| Crystal | Symmetry | Case | Functional | Remark | Result |
|---|---|---|---|---|---|
| Cu | No. 225 | substitutional-interstitial W-C pair (W on the Cu site), cell with 108 lattice sites, defect–defect distance 4.09 Å, 1 bridging host atom, C 6-fold coordinated to Cu | PBEsol on rescaled r2SCAN geometries | not checked against measurements | binding energy (positive for attraction) 0.028 eV |
| one Al atom on free-standing monolayer 1H-WS2 with two neighbouring S vacancies in the upper face | - | - | r2SCAN+rVV10 | this method missed its lab check | E_sheet + E_free atom − E_sheet+atom at the most stable site 2.64 eV; energy of the transition state for crossing the sheet, with the free atom as zero 0.62 eV; adsorption energy at the most stable site relative to bulk Al, negative if more stable than the bulk 1.10 eV; transition-state energy for passing through the sheet, relative to bulk Al 4.35 eV; energy at the global minimum site vs. adatom on the pristine sheet -1.55 eV; transition-state energy for passing through the sheet, relative to an adatom on the pristine sheet 1.70 eV |
| one Bi atom on substrate-free monolayer 1H-WS2 with a W-centred vacancy complex that includes all six S neighbours, three from each face | - | - | RPBE on r2SCAN+rVV10 geometries | the same calculation in r2SCAN+rVV10 missed its lab check; the empty opening is metastable | E_sheet + E_free atom − E_sheet+atom at the most stable site 5.76 eV; energy at the global minimum site vs. adatom on the pristine sheet -5.84 eV |
| single Ga atom on freestanding monolayer 1H-MoS2 with a V_Mo defect | - | - | HSE06+rVV10 on r2SCAN+rVV10 geometries | the same calculation in r2SCAN+rVV10 missed its lab check | E_sheet + E_free atom − E_sheet+atom at the most stable site 6.50 eV; energy at the global minimum site vs. adatom on the pristine sheet -4.99 eV |
| Al | No. 225 | substitutional-interstitial Si-O pair (Si on the Al site), 108-site cell, 1.88 Å separation, no common host neighbours, O with 3 Al neighbours | RPBE on rescaled r2SCAN geometries | not checked against measurements; takes r2SCAN's k-mesh correction, which is too large for this functional | binding energy (positive for attraction) -0.426 eV |
| one In atom on free-standing graphene with a divacancy rebuilt as three pentagons and three heptagons | - | - | HSE06+rVV10 on r2SCAN+rVV10 geometries | the same calculation in r2SCAN+rVV10 missed its lab check | E_sheet + E_free atom − E_sheet+atom at the most stable site 2.45 eV; energy of the transition state for crossing the sheet, with the free atom as zero 4.88 eV; energy at the global minimum site vs. adatom on the pristine sheet -1.51 eV; transition-state energy for passing through the sheet, relative to an adatom on the pristine sheet 5.82 eV |
| one Ir atom on free-standing monolayer 1T-TiS2 with two S vacancies, one in each face and as close as they can be | - | - | RPBE on r2SCAN+rVV10 geometries | the same calculation in r2SCAN+rVV10 missed its lab check; includes a lasting relaxation of the sheet; the empty opening is metastable | E_sheet + E_free atom − E_sheet+atom at the most stable site 5.51 eV; energy of the transition state for crossing the sheet, with the free atom as zero -4.34 eV; energy at the global minimum site vs. adatom on the pristine sheet -0.80 eV; transition-state energy for passing through the sheet, relative to an adatom on the pristine sheet 0.36 eV |
| single Rh adatom on free-standing pristine graphene under 4% biaxial tensile strain | - | - | RPBE on r2SCAN+rVV10 geometries | the same calculation in r2SCAN+rVV10 missed its lab check | E_sheet + E_free atom − E_sheet+atom at the most stable site 1.32 eV; energy of the transition state for crossing the sheet, with the free atom as zero 5.91 eV |
| one Ru atom on suspended single-layer 1T-SnS2 with a closest-spaced pair of V_S, one per face | - | - | r2SCAN+rVV10 | this method missed its lab check | E_sheet + E_free atom − E_sheet+atom at the most stable site 6.08 eV; energy of the transition state for crossing the sheet, with the free atom as zero -4.25 eV; adsorption energy at the most stable site relative to bulk Ru, negative if more stable than the bulk 0.59 eV; transition-state energy for passing through the sheet, relative to bulk Ru 2.42 eV; energy at the global minimum site vs. adatom on the pristine sheet -1.36 eV; transition-state energy for passing through the sheet, relative to an adatom on the pristine sheet 0.47 eV |
| single Sb atom on freestanding monolayer 1H-WSe2 with a V_W defect | - | - | RPBE on r2SCAN+rVV10 geometries | the same calculation in r2SCAN+rVV10 missed its lab check | E_sheet + E_free atom − E_sheet+atom at the most stable site 2.57 eV; energy of the transition state for crossing the sheet, with the free atom as zero -0.18 eV; energy at the global minimum site vs. adatom on the pristine sheet -2.65 eV; transition-state energy for passing through the sheet, relative to an adatom on the pristine sheet -0.26 eV |
| one K adatom on unsupported graphene with a divacancy whose 4 edge carbons are replaced in alternation by N and O | - | - | HSE06+rVV10 on r2SCAN+rVV10 geometries | the same calculation in r2SCAN+rVV10 missed its lab check | E_sheet + E_free atom − E_sheet+atom at the most stable site 2.62 eV; energy at the global minimum site vs. adatom on the pristine sheet -1.28 eV |
| one Mg atom on free-standing monolayer 1H-WSe2 with a vacancy of one W and three of its Se neighbours (cut from the upper face) | - | - | RPBE on r2SCAN+rVV10 geometries | the same calculation in r2SCAN+rVV10 missed its lab check | E_sheet + E_free atom − E_sheet+atom at the most stable site 2.02 eV; energy of the transition state for crossing the sheet, with the free atom as zero -1.64 eV; energy at the global minimum site vs. adatom on the pristine sheet -2.08 eV; transition-state energy for passing through the sheet, relative to an adatom on the pristine sheet -1.70 eV |